Computed values

Within r²SCAN, ThIr$_{2}$Ge$_{2}$ [P4/nmm, tetragonal] is found to have a Th 6d PDOS at E$_{F}$ (states/eV/Th atom) of 1.03, a Th 5f PDOS at E$_{F}$ (states/eV/Th atom) of 0.30, an Ir 5d PDOS at E$_{F}$ (states/eV/Ir atom) of 0.34, a Ge 4s PDOS at E$_{F}$ (states/eV/Ge atom) of 0.044 and a Ge 4p PDOS at E$_{F}$ (states/eV/Ge atom) of 0.26.
Within r²SCAN, RuPdAl$_{2}$ [Fm-3m, cubic] is found to have a Ru 4d PDOS at E$_{F}$ (states/eV/Ru atom) of 0.71, a Pd 4d PDOS at E$_{F}$ (states/eV/Pd atom) of 0.26 and an Al 3p PDOS at E$_{F}$ (states/eV/Al atom) of 0.16.